Formula	Space group	Case	Functional	Remark	Result
Cu2ZnZrSe4	I-42m	+3% shear strain between [001] and [100]	LDA	-	energy relative to the unstrained cell 0.705 meV/atom; shear stress 0.359 GPa
ordered Sr₀.₇₅Ca₁.₂₅As	C2	under +3.38% shear between [010] and [001]	HISS	-	energy relative to the unstrained cell 1.112 meV/atom; shear stress 0.829 GPa
Ga₂B₄As₃Sb₃	P3m1	+2% equibiaxial strain in (0001), other strain components zero	PET-OMat-S (machine-learned potential)	-	energy relative to the unstrained cell 9.539 meV/atom; mean in-plane stress, positive in tension 3.776 GPa
Ga4PAsSb2	Pmm2	+1.5% uniaxial strain along [010]	LDA	-	energy relative to the unstrained cell 1.532 meV/atom; uniaxial stress, positive in tension 1.395 GPa
cubic ZnTe	-	biaxially strained by +1.5% in the (111) plane	LDA	-	energy relative to the unstrained cell 4.185 meV/atom; mean in-plane stress, positive in tension 1.660 GPa
BiSb₃STe₅	Pm	uniaxially strained by -1.2% along [001]	rVV10	-	energy relative to the unstrained cell 0.446 meV/atom; uniaxial stress, positive in tension -0.365 GPa
SrLaO₄	Cm	+2.25% equibiaxial strain in (100), other strain components zero	SOGGA	-	energy relative to the unstrained cell 6.766 meV/atom; mean in-plane stress, positive in tension 3.179 GPa
InAl2BN4	P-42m	+3.6% uniaxial strain along [001]	GGA-PBEsol	-	energy relative to the unstrained cell 8.797 meV/atom; uniaxial stress, positive in tension 8.081 GPa
Sr₂MnO₃	Immm	uniaxially strained by +1% along [010]	rigid-ion Morse (force field)	doubtful: it relaxed to a cell whose proportions differ from the given one's by over 8%	energy relative to the unstrained cell 0.689 meV/atom; uniaxial stress, positive in tension 1.385 GPa
Si₇C	Pmm2	uniaxially strained by -0.8% along [100]	WC	-	energy relative to the unstrained cell 0.579 meV/atom; uniaxial stress, positive in tension -1.317 GPa
GaBP₂	P4̄m2	biaxially strained by +2.4% in the (110) plane	PET-OMat-S (machine-learned potential)	-	energy relative to the unstrained cell 10.79 meV/atom; mean in-plane stress, positive in tension 4.430 GPa
Sc₂GaN₃	I4/mmm	biaxially strained by -1% in the (001) plane	PET-OMAD-S (machine-learned potential)	-	energy relative to the unstrained cell 2.576 meV/atom; mean in-plane stress, positive in tension -3.979 GPa
In₂CdF₄	I4/mmm	biaxially strained by +3.6% in the (001) plane	LDA	-	energy relative to the unstrained cell 14.30 meV/atom; mean in-plane stress, positive in tension 3.881 GPa
Rb₂LiIrBr₆	P3̄m1	biaxially strained by +1.2% in the (112̄0) plane	GGA-PBEsol	-	energy relative to the unstrained cell 0.635 meV/atom; mean in-plane stress, positive in tension 0.279 GPa
SiSe2	I-42d	+1.2% biaxial strain in the (001) plane	OFR2	-	energy relative to the unstrained cell 0.328 meV/atom; mean in-plane stress, positive in tension 0.228 GPa
anticotunnite Li₂O	-	uniaxially strained by +0.5% along [010]	GGA-PBEsol	-	energy relative to the unstrained cell 0.090 meV/atom; uniaxial stress, positive in tension 0.756 GPa
RbTaF6	Fm-3m	+1% uniaxial strain along [001]	r²SCAN	-	energy relative to the unstrained cell 0.274 meV/atom; uniaxial stress, positive in tension 0.322 GPa
Rb₂GeF₄Br₂	I4/mmm	biaxially strained by +2.25% in the (100) plane	GGA-PBEsol	-	energy relative to the unstrained cell 2.201 meV/atom; mean in-plane stress, positive in tension 0.611 GPa
RuAsP	Pmn2₁	+3% equibiaxial strain in (001), other strain components zero	BEEF-vdW	-	energy relative to the unstrained cell 31.76 meV/atom; mean in-plane stress, positive in tension 9.992 GPa
alpha-GeS	-	uniaxially strained by -1.6% along [001]	LDA	doubtful: it relaxed to a cell whose proportions differ from the given one's by over 8%	energy relative to the unstrained cell 0.556 meV/atom; uniaxial stress, positive in tension -0.583 GPa
Cu₂HgSiSe₄	I4̄2m	-4.5% equibiaxial strain in (001), other strain components zero	OFR2	-	energy relative to the unstrained cell 49.32 meV/atom; mean in-plane stress, positive in tension -8.696 GPa
SiC	C2/m	uniaxially strained by -2.4% along [100]	TPSS	-	energy relative to the unstrained cell 8.096 meV/atom; uniaxial stress, positive in tension -9.865 GPa
ordered Cs₁.₅Rb₀.₅AuP	Pm	biaxially strained by -3% in the (001) plane	GGA-PBEsol	-	energy relative to the unstrained cell 3.594 meV/atom; mean in-plane stress, positive in tension -0.612 GPa
ordered Ge₀.₂₅Si₀.₇₅	P4̄m2	biaxially strained by +0.75% in the (001) plane	PET-OMAD-S (machine-learned potential)	-	energy relative to the unstrained cell 0.953 meV/atom; mean in-plane stress, positive in tension 0.982 GPa
AlN	Fm-3m	+1.6% uniaxial strain along [111], other dimensions held	PET-OMAD-S (machine-learned potential)	-	energy relative to the unstrained cell 4.169 meV/atom; uniaxial stress, positive in tension 9.994 GPa
ordered AlP₀.₇₅Sb₀.₂₅	Amm2	uniaxially strained by +2% along [100]	r²SCAN	-	energy relative to the unstrained cell 3.276 meV/atom; uniaxial stress, positive in tension 2.315 GPa
Ca₂SnSe₂S	Imm2	+2.25% equibiaxial strain in (001), other strain components zero	MACE-MPA-0 (machine-learned potential)	-	energy relative to the unstrained cell 9.148 meV/atom; mean in-plane stress, positive in tension 2.348 GPa
In₂GaP₃	P3m1	-2.25% equibiaxial strain in (0001), other strain components zero	PBEsol+D3(BJ)	-	energy relative to the unstrained cell 14.82 meV/atom; mean in-plane stress, positive in tension -4.571 GPa
ScInAlN₃	P3m1	biaxially strained by +1% in the (0001) plane	r²SCAN	-	energy relative to the unstrained cell 3.203 meV/atom; mean in-plane stress, positive in tension 4.982 GPa
Heusler FeCo₂Ga	-	biaxially strained by +0.8% in the (001) plane	PET-OMat-S (machine-learned potential)	-	energy relative to the unstrained cell 0.978 meV/atom; mean in-plane stress, positive in tension 1.687 GPa
Sn₂O₃	R3̄	biaxially strained by +1.2% in the (0001) plane	LDA	doubtful: it relaxed to a cell whose proportions differ from the given one's by over 8%	energy relative to the unstrained cell 2.466 meV/atom; mean in-plane stress, positive in tension 2.026 GPa
Hf2Ge	I4/mcm	+4.5% uniaxial strain along [100]	r2SCAN+SOC	-	energy relative to the unstrained cell 26.00 meV/atom; uniaxial stress, positive in tension 9.453 GPa